At the r2SCAN (VASP, on a learned potential's structure, mesh: 2) level, the Si hop via Si0–Si2+–O at the (111) Si/SiO2 interface (model A, entry 28, d_Si–Si = 2.46 Å, θ_Si–O–Si = 136°) shows a formation energy with respect to the atom in crystalline silicon of 2.20 eV and a net energy change on hopping of 1.34 eV.